First-principles data

We ran DFT-r2SCAN on the 12 O atoms (those within 4 Å of the defect) at an O vacancy holding one H (charge -1; as H on metal; the missing O was bonded to 1 Ga and 2 Zn; nearest metals Ga at 1.8 Å, Zn at 1.9 Å, Zn at 2.5 Å, Ga at 2.9 Å and Zn at 3.4 Å) in amorphous multicomponent oxide with In, Ga and Zn cations in a mole ratio of 1:3:6 (remark: not checked against measurements; a learned potential made the glass; it may ionize in a larger cell; metals trap two of the electrons, and in HSE06 such forms are almost never as stable as charge +1; without the cell's charged background, about 0.2 eV higher per unit of positive charge) and found that its mean O 1s binding energy shift in the initial-state approximation, relative to the same atoms without the defect is 0.09 eV.
We ran DFT-r2SCAN on the 13 O atoms (those within 4 Å of the defect) at an O vacancy (charge 0; the missing O was bonded to 2 In and 2 Ga; nearest metals In at 1.8 Å, Ga at 2.1 Å, Ga at 2.1 Å, In at 2.6 Å and Ga at 3.3 Å) in amorphous In-Ga oxide (In:Ga = 1:2) (remark: not checked against measurements; a learned potential made the glass) and found that its mean O 1s binding energy shift in the initial-state approximation, relative to the same atoms without the defect is 0.16 eV.
When the 11 O atoms (those within 4 Å of the defect) at interstitial H (charge -1; as H on metal; nearest metals Zn at 1.6 Å, In at 1.9 Å, Zn at 2.5 Å, Ga at 3.5 Å and Ga at 3.5 Å) in am-InGaZnO4 is calculated with DFT-r2SCAN (remark: not checked against measurements; a learned potential made the glass; usually not the lowest form at this charge; without the cell's charged background, about 0.2 eV higher per unit of positive charge), the mean O 1s binding energy shift in the initial-state approximation, relative to the same atoms without the defect is -0.22 eV.
When the 21 O atoms (those within 4 Å of the defect) at an O vacancy holding two H (charge 0; as two H on metals; the missing O was bonded to 3 In; nearest metals In at 1.8 Å, In at 2.3 Å, In at 2.4 Å, In at 3.1 Å and In at 3.3 Å) in non-crystalline In-Zn oxide of metal composition In:Zn = 5:1 is calculated with DFT-r2SCAN (remark: not checked against measurements; a learned potential made the glass), the mean O 1s binding energy shift in the initial-state approximation, relative to the same atoms without the defect is 0.06 eV.
When the 13 non-hydroxyl O atoms (those within 4 Å of the defect) at interstitial H (charge +1; as a hydroxyl; nearest metals Zn at 2.4 Å, In at 2.6 Å, In at 2.7 Å, In at 2.7 Å and Zn at 3.0 Å) in non-crystalline In-Zn oxide of metal composition In:Zn = 2:1 is calculated with DFT-r2SCAN (remark: not checked against measurements; a learned potential made the glass; includes a lasting rearrangement of the glass; without the cell's charged background, about 0.2 eV higher per unit of positive charge), the mean O 1s binding energy shift in the initial-state approximation, relative to the same atoms without the defect is -0.03 eV.